Computed values

According to RPBE, Mn at the Σ17 (410)[001] symmetric tilt grain boundary in fcc Cu (one solute atom per 0.79 nm²) (remark: only its sign in r2SCAN was checked against measurements) has a change in ideal work of separation per segregant atom, Rice-Wang thermodynamic model, segregant at its most favourable site on either fracture surface (negative if embrittling) of 0.43 eV.
According to transition-state theory on HSE06-D3(BJ)//r²SCAN+rVV10, the reaction O-H* + Hf(OtBu)4 → O-Hf(OtBu)3* + tBuOH (Hf(OtBu)4 = tetrakis(tert-butoxo)hafnium) at a full inhibitor layer of trimethoxy(propyl)silane (bound by Si(nPr)(OMe)3 + H* → SiC5H13O2* + CH4O; 2.8 per nm²) on amorphous SiO2 film surface with an areal OH density of 4.1/nm² (1.45 nm² cell, gas at 10 Pa) (remark: not checked against measurements; from a constrained structure, not a true saddle; one patch of a glass that a learned potential made; the final products' energy is unknown; the slab has a lower form; with estimated vibrations) has a common logarithm of the net per-site reaction rate in s⁻¹ at 150 °C, competition from other reactions ignored of -59.0, a common logarithm of the net per-site reaction rate in s⁻¹ at 250 °C, competition from other reactions ignored of -49.3 and a common logarithm of the net per-site reaction rate in s⁻¹ at 350 °C, competition from other reactions ignored of -42.7.
According to r²SCAN on r²SCAN+rVV10 geometries, intact adsorbed H2O on O-covered Ir(111) (0.25 ML, fcc sites, 2×2) (coverage 0.98 per nm²) has an electron work function (EWF) with adsorbate of 5.12 eV.
At the PBEsol on r²SCAN+rVV10 geometries level, a free-standing (112) film of 8 cation layers cut from tetragonal (P42/nmc) Hf0.5Zr0.5O2 (indexed on a 3.6 × 3.6 × 5.2 Å cell, Hf and Zr in alternate planes, with 5 H2O taken up on each face per 37 Å² cell) (remark: the same calculation in r2SCAN+rVV10 missed its lab check; the film left that phase as it relaxed, and what it became depends on the search; rough, as the bare film leaves this phase) shows an average adsorption energy E_ads per H2O molecule, referenced to the clean slab (negative if favourable) of -1.194 eV.
At the scalar-relativistic CCSD(T) level, a free pair of neutral cesium and iridium atoms (lowest electronic state found, relative to the separate atoms) (remark: not checked against measurements) shows a potential energy of interaction with the atoms 0.45 Å apart of 6200.7 eV, a potential energy of interaction with the atoms 0.5 Å apart of 4479.1 eV, a potential energy of interaction with the atoms 0.9 Å apart of 540.1 eV, a potential energy of interaction with the atoms 1 Å apart of 340.8 eV and a potential energy of interaction with the atoms 1.1 Å apart of 215.4 eV.
According to LC-ωPBE-D3(BJ)/SMD//B3LYP-D4, the aqueous cleavage of the Ge-Ge bond of Ge(GeH3)(OH)2-GeH3 (a cluster model of germanium) by NH2O⁻ (3 further explicit waters, etchant at 1 mol/L, associative path) (remark: this method missed its lab check; ωB97M-V's barriers for Ge and SiGe are far above those from measured etch rates) has a largest free energy barrier at 25 °C measured from the reactants or any preceding minimum of 82.1 kJ/mol and a log10 of the reaction rate per bond in 1/s from the Eyring equation at 25 °C with 1 M etchant of -1.6.
At the r²SCAN+rVV10 level, the reaction 2 Bi (top layer) → Bi2(g) + a dimer vacancy (desorption of a group V dimer) at the two atoms of one dimer (bare Bi and bare Bi) on clean Ge(001)-(2×1) capped with a single atomic layer of Bi (2.56 nm² cell) (remark: not checked against measurements; for the first to leave a perfect terrace; no saddle was found) shows a forward activation energy of 4.36 eV.
According to LAK on r²SCAN geometries, a Ga atom (neighbours O at 1.84, 1.84 and 1.88 Å; nearest metal Zn at 2.80 Å; 4.36 Å from the defect) with the most spin in its sphere at an O vacancy holding one H (charge 0; as H on metal; the missing O was bonded to 1 Ga and 3 Zn; nearest metals Zn at 1.7 Å, Zn at 2.0 Å, Ga at 2.2 Å, Zn at 2.3 Å and Ga at 3.3 Å) in a-GaZnO (Ga:Zn = 1:1) (remark: not checked against measurements; a learned potential made the glass; the isotropic part lacks core polarization; this form is never the stable one in HSE06) has an A_iso(⁶⁹Ga) of 2159 MHz, a principal ⁶⁹Ga hyperfine coupling constant of smallest magnitude of 2076 MHz, a ⁶⁹Ga HFC tensor principal value of intermediate magnitude of 2079 MHz and a ⁶⁹Ga hyperfine coupling Azz (largest-magnitude principal value) of 2321 MHz.
At the r²SCAN+rVV10 level, the reaction AsH3(g) → AsH2* + H* (dissociative adsorption) at neighbouring atoms of two dimers in one row (bare Ge and bare Ge) on adsorbate-free Ge(001)-(2×1) (2.56 nm² cell) shows a TS distance between the As and Ge atoms that become bonded of 2.46 Å, a TS distance between the H and Ge atoms that become bonded of 1.88 Å, a TS bond length of the As–H bond that is cleaved of 1.79 Å and a lower bound on the TS imaginary frequency of 790 cm⁻¹.
According to PBE0-D3(BJ), the gas-phase reaction AlH(CH3)Br → AlH(CH3) + Br (remark: not checked against measurements) has a reaction enthalpy ΔrH at T = 298 K of 428.1 kJ/mol and a reaction entropy change, ΔSr, at 298 K and 1 bar of 123 J/(mol K).
According to r2SCAN meta-GGA, Al,Ce-codoped m-Hf0.5Zr0.5O2 (P21/c), 12.5% Al and 6.25% Ce per cation site, compensating V_O on 3.12% of O sites (stress-free, one quasi-random Hf13Zr13Al4Ce2O62 cell) has an average low-frequency dielectric constant at constant strain of 19.6, a minimum principal value of the static relative permittivity tensor at fixed strain of 16.9, a median principal value of the static relative permittivity tensor, constant strain of 19.9 and a highest principal static relative permittivity at constant strain of 22.2.
According to harmonic transition-state theory on optB88-vdW//rev-vdW-DF2, cleavage of SiF2N(CH3)2* into N(CH3)2* and SiF2* on δ-Ni2Si(100) terminated by Ni (axis convention b < a < c) (remark: the same calculation in rev-vdW-DF2 missed its lab check on barriers) has a lg(k_fwd/s⁻¹) at 200 °C of 0.5, a lg(k_fwd/s⁻¹) at 300 °C of 2.8 and a lg(k_fwd/s⁻¹) at 400 °C of 4.4.
According to harmonic transition-state theory on rev-vdW-DF2, the dissociation of adsorbed SiI3OCH(CH3)2 into adsorbed SiI2OCH(CH3)2 and adsorbed I on the Si-terminated (021) surface of C49-TiSi2 (indexed with a < c < b) (remark: this method missed its lab check on barriers) has a lg(k_fwd/s⁻¹) at 200 °C of 12.4, a lg(k_fwd/s⁻¹) at 300 °C of 12.4, a lg(k_fwd/s⁻¹) at 400 °C of 12.4, a base-10 logarithm of the per-site reverse rate constant in s⁻¹ at 300 °C and unit coverages of 0.1 and a log10 of the probability of reaction per surface impingement from the gas at 300 °C of 0.0.
At the ωB97X-D3(BJ) level, the gas-phase ligand-exchange reaction MoCl4 + AlH(CH3)2 → MoHCl3 + Al(CH3)2Cl shows a new Mo–H bond length in the first product of 1.65 Å, a Mayer bond order of the first product's new molybdenum–hydrogen bond of 0.98, a partial atomic charge (Hirshfeld) on Mo in product 1 of 0.57 e, a d(Al–Cl) of the new bond in the second product of 2.11 Å, a second-product Mayer bond order for the newly created Al–Cl bond of 1.14 and an Al Hirshfeld charge (product 2) of 0.58 e.
According to scalar-relativistic Hartree-Fock, a free pair of neutral iridium and gold atoms (lowest electronic state found, classical scattering by the repulsive part of the potential, by centre-of-mass energy) (remark: not checked against measurements) has a σMT(E = 100 eV) of 5.74 Å², a σMT(E = 300 eV) of 3.79 Å², a σMT(E = 1000 eV) of 2.28 Å² and a σMT(E = 3000 eV) of 1.34 Å².
According to HSE06-D3(BJ)//r²SCAN+rVV10, the etch step HCl(g) → Cl (on 1 Ga) + H (on 1 F) (HCl splitting its H-Cl bond, starting over Ga and O) on fluorinated β-Ga2O3(010), with 2.9 terminal F and 8.7 bridging F per nm² (1.37 nm² cell) (remark: the path only exchanges a proton, and ends with the molecule whole; the surface is metastable, as it has a lower form) has a calculated electronic gap of the thin slab model at the TS geometry, counting surface states of 4.36 eV and a calculated Eg of the thin slab with adsorbed products, surface states included of 3.96 eV.
According to PBEsol on r²SCAN geometries, one impact of a neutral 5 eV F atom on fluorinated (-111)-oriented surface of monoclinic-phase HfO2 with fluorine at 18.3 atoms per square nanometre (incident along the normal, on a line that passes 1.14 Å from F 1.0 Å above the top and 1.30 Å from Hf 0.5 Å below the top, slab at 0 K, at the moment of the greatest force on the projectile) (remark: not checked against measurements; one trajectory, not a mean) has an E_pot relative to the resting slab plus the isolated projectile of 0.80 eV.
According to r²SCAN+rVV10, Y substitutional at the S site of freestanding single-layer 2H-MoS2 (remark: such values missed their lab check) has a (+/0) CTL above the VBM of 0.43 eV, a (+/0) CTL below the CBM of 1.34 eV, a charge-state transition energy E(+1/0) on the absolute vacuum scale of -5.73 eV, a (0/-) CTL above the VBM of 1.49 eV, a (0/-) CTL below the CBM of 0.28 eV and a charge-state transition energy E(0/-1) on the absolute vacuum scale of -4.67 eV.
According to RPBE on rev-vdW-DF2 geometries, single Re atom on free-standing monolayer 1H-TaS2 with a single Ta vacancy (remark: the same calculation in r2SCAN+rVV10 missed its lab check; a second code binds it more weakly) has a binding strength at the deepest site, measured from the isolated atom (positive if bound) of 11.68 eV.
At the r²SCAN+rVV10 level, an Al atom (bonded to 3 N of the surface) of reacted AlMe2Cl (split into Al (on N), 2 × CH3 (on Si) and Cl (on Si)) on adsorbate-free β-Si3N4(0001) (coverage 0.67 per nm²) (remark: the surface is metastable, as it has a lower form; other products may be lower) shows a closest Al–N contact distance to the surface of 1.87 Å, a longest Al–N bond length to the surface of 1.88 Å and a z coordinate relative to the highest non-hydrogen atom of the slab without adsorbate of -0.3 Å.
According to PBE0-D3(BJ)/SMD//B3LYP-D4 with no outer waters, the aqueous conversion of [CeF2(H2O)6]²⁺ (dodecahedral, singlet) to [CeF2(H2O)7]²⁺ (tricapped trigonal prismatic, singlet) (balanced by liquid water) (remark: not checked against measurements) has a standard Gibbs energy change (ΔG°, 25 °C) of 25.8 kJ/mol.
At the harmonic transition-state theory on rev-vdW-DF2 level, CH3CC(ads) → CH2CC(ads) + H(ads) on hexagonal MoSi2(10-11) (Si termination) (remark: this method missed its lab check on barriers) shows a lg(k_fwd/s⁻¹) at 200 °C of -0.4, a lg(k_fwd/s⁻¹) at 300 °C of 2.0, a lg(k_fwd/s⁻¹) at 400 °C of 3.6 and a base-10 logarithm of the per-site reverse rate constant in s⁻¹ at 300 °C and unit coverages of 6.7.
At the HSE06 on r²SCAN+rVV10 geometries level, Ge in place of Al at the 180° domain wall on (10-10) in wurtzite AlN (the zigzag inversion boundary IDB*, charge +1, one defect per 185 Å² of wall, wall moving held flat) (remark: not checked against measurements) shows a clean-wall barrier for an equal wall area of 5.947 eV.
At the rev-vdW-DF2 level, the band of the Si-H stretch of SiH bonded to Ge and two Si (one mode per cell) at the reacting site after the step SiH4(g) → SiH3* + H* (at the two atoms of one dimer (bare Si and bare Ge)) on Si(001)-2×1 with adsorbed H on all spectator sites (2.4 nm² cell) (remark: the product may have lower forms) shows an avg. bond length (stretching bonds) of 1.506 Å.
According to DFT (PBEsol), 3.12 cat.% Ge-doped tetragonal ZrO2 (P42/nmc) with 1.56% uncompensated O vacancies per O site (stress-free, one quasi-random Zr31GeO63 cell) (remark: not checked against measurements) has a pseudocubic lattice parameter, shortest axis of 5.069 Å, an intermediate pseudocubic lattice constant of 5.069 Å and a max(apc, bpc, cpc) of 5.172 Å.
At the r²SCAN + SOC level, face-centered cubic rhodium (remark: not checked against measurements) shows a ballistic conductance per unit area across the (001) plane of 2.31 ×10¹⁵ S/m², a ballistic conductance per unit area across the (110) plane of 2.26 ×10¹⁵ S/m², a ballistic conductance per unit area across the (111) plane of 2.15 ×10¹⁵ S/m² and a ballistic conductance per area, mean over all planes of 2.26 ×10¹⁵ S/m².
According to r²SCAN+rVV10//rev-vdW-DF2, the reaction CpH* → (Cp)* + H* on Al-terminated Al3Ta(110) (remark: the same calculation in rev-vdW-DF2 missed its lab check) has an activation energy from the adsorbed reactant of 0.54 eV and an ETS − E(gas-phase reactant) of -0.35 eV.
At the ωB97M-V//PBE0-D3(BJ) level, the gas-phase reaction Sb(OEt)3 → SbH(OEt)2 + MeCHO (remark: not checked against measurements) shows a single-step enthalpy barrier at 298 K of 182.1 kJ/mol, a Gibbs activation energy of the one-step reaction at 298 K and 1 bar of 188 kJ/mol, a Gibbs activation energy of the one-step reaction at 500 K and 1 bar of 190 kJ/mol and a Gibbs activation energy of the one-step reaction at 700 K and 1 bar of 192 kJ/mol.
According to transition-state theory on RPBE//r²SCAN+rVV10, the ligand transfer O* + NbF5 → O-NbF4* + F*, which hands F to a top Al atom (originally bonded to 3 O) on clean amorphous Al2O3 surface (1.11 nm² cell) (remark: not checked against measurements; a higher saddle may lie on the way; a ligand has nearly transferred in the adsorbed state; one patch of a glass that a learned potential made; other bonds change too) has a log10 k (k in s⁻¹) at 150 °C, starting from the adsorbed state of 10.1, a log10 k (k in s⁻¹) at 250 °C, starting from the adsorbed state of 10.8 and a log10 k (k in s⁻¹) at 350 °C, starting from the adsorbed state of 11.3.
At the RPBE//rev-vdW-DF2 level, CH3NH2 adsorbed on Si-terminated TaSi2(10-12) (remark: the same calculation in rev-vdW-DF2 missed its lab check) shows a chemisorption or physisorption energy (negative if bound) of -0.43 eV and a formation energy w.r.t. CH4(g) + NH3(g) + H2(g) of 0.73 eV.
According to DLPNO-CCSD(T)/CBS//B3LYP-D4 plus ωB97M-V/SMD solvation, Si–N bond cleavage in the silicon nitride cluster model Si(OH)3-NH2 by HF with HCl in aqueous solution (3 further explicit waters, etchant at 1 mol/L, its parts already together, associative path) (remark: this method missed its lab check; the change with temperature is unreliable; ωB97M-V's Si-N barriers are far below those from measured etch rates) has a log10 of the Eyring rate constant per bond (s⁻¹) at 80 °C and 1 M preassociated etchant of 9.9.
At the PBE0-D3(BJ) on r²SCAN+rVV10 geometries level, one Ar atom in organosilicate glass (SiCOH) in porous form (methyl:Si = 2:3, cell formula Si27C18O45H54) (at one cell's lowest site, centred 2.95 Å from the nearest atom of the undisturbed glass, closest contact Ar to H 2.99 Å) (remark: not checked against measurements; the glass is a bond-switching model) shows an energy of solution from the gas phase (negative if energetically favourable) of -0.17 eV.